Computed values

- Mg₂Ni₃Sn in P6₃/mmc: r2SCAN DOS at the Fermi level 0.44 per eV per atom
- FeAl₂ in Fd3̄m: r2SCAN DOS at the Fermi level 0.64 per eV per atom
- AgTe₃ in I4/mmm: r²SCAN+rVV10 DOS at the Fermi level 0.41 per eV per atom
- Ba6Sb2AsSe in P21/c: r²SCAN+rVV10 DOS at the Fermi level 0.33 per eV per atom
- La₅Ni₆ in Cmmm: r2SCAN DOS at the Fermi level 0.88 per eV per atom
- La₂ScIn₂ in C2/m: r2SCAN DOS at the Fermi level 0.69 per eV per atom
- Y₃Rh₂Ga₉ in Immm: r2SCAN DOS at the Fermi level 0.31 per eV per atom
- Nb₆PtC₄ in Cmcm: r2SCAN DOS at the Fermi level 0.42 per eV per atom
- La₂CuGa₃ in P6̄m2: r2SCAN DOS at the Fermi level 0.74 per eV per atom
- SrAu₂In₂ in Pnma: r2SCAN DOS at the Fermi level 0.43 per eV per atom
- MnSbSe₄ in C2/m: r²SCAN+rVV10 DOS at the Fermi level 0.26 per eV per atom
- Mg₂Cu₅Ga₄ in Fmmm: r2SCAN DOS at the Fermi level 0.27 per eV per atom
- Y₆PdTe₅ in C2/m: r²SCAN+rVV10 DOS at the Fermi level 0.32 per eV per atom
- La₂Ru₂B₂C in C2/m: r2SCAN DOS at the Fermi level 0.45 per eV per atom
- Mn2O3F in C2: r²SCAN+U DOS at the Fermi level 0.081 per eV per atom
- Sc₃Rh₂Ag in P4/mmm: r2SCAN DOS at the Fermi level 0.48 per eV per atom
- NiFeSe2 in P-4m2: r²SCAN+rVV10 DOS at the Fermi level 0.70 per eV per atom
- TaW in P1̄: r2SCAN DOS at the Fermi level 0.75 per eV per atom
- Nb₁₂RuAl₃ in Pmmm: r2SCAN DOS at the Fermi level 0.91 per eV per atom
- Sc₂Pt₃CuSi₄ in P4̄m2: r2SCAN DOS at the Fermi level 0.44 per eV per atom
- Ti₃CrIn₂C₂ in P3m1: r2SCAN DOS at the Fermi level 0.29 per eV per atom
- ZrTaAl in Imma: r2SCAN DOS at the Fermi level 0.93 per eV per atom
- VPd9Bi2 in P4/mmm: r2SCAN DOS at the Fermi level 0.67 per eV per atom
- Y₂VPt₃Si₄ in P4̄m2: r2SCAN DOS at the Fermi level 0.22 per eV per atom
- Sr₂Ni₂Zn₁₅ in R3̄m: r2SCAN DOS at the Fermi level 0.30 per eV per atom
- ZrZn₂Si in P4/mmm: r2SCAN DOS at the Fermi level 0.24 per eV per atom
- CaNiGe in C2/m: r2SCAN DOS at the Fermi level 0.48 per eV per atom
- Ti9ZnIn2 in P4/mmm: r2SCAN DOS at the Fermi level 0.61 per eV per atom
- YMg9Pd3 in C2/m: r2SCAN DOS at the Fermi level 0.47 per eV per atom
- Sr₂CuGeSi₂ in Fmmm: r2SCAN DOS at the Fermi level 0.12 per eV per atom
- AgGa3Al4 in Imm2: r2SCAN DOS at the Fermi level 0.35 per eV per atom
- URhSn in P6̄2m: r2SCAN DOS at the Fermi level 0.83 per eV per atom